Computed values

At the ωB97M-V//ωB97X-D3(BJ) level, gaseous W(vinyl)Cl5 (name: pentachloro(vinyl)tungsten) shows a change in the cation's energy on relaxing from the neutral's geometry (the cation is rearranged) of -2.82 eV and a change in the anion's energy on relaxing from the neutral's geometry of -0.31 eV.